compound	system	method	remark	quadrupole coupling C_Q of ¹⁷O [MHz]	field-gradient asymmetry η
amorphous form of InGaZnO4	O atom (bonded to 2 Ga and 2 Zn; 3.77 Å from the defect) at an O vacancy (charge 0; the missing O was bonded to 1 In, 1 Ga and 1 Zn; nearest metals Ga at 1.8 Å, In at 2.1 Å, Zn at 2.4 Å, Ga at 2.8 Å and Ga at 3.2 Å)	r2SCAN	such values missed their lab check; a learned potential made the glass; it may ionize in a larger cell	-2.99	0.82